Simulation summary

With PBE, we obtain for tetragonal Cr2EuSi2B in P4/mmm, No. 123 a magnetic moment per atom of 0.98 Bohr magnetons per atom.
Calculations on K3P in P63/mmc with HSEsol yield a magnetic moment per atom of 0.00 Bohr magnetons per atom.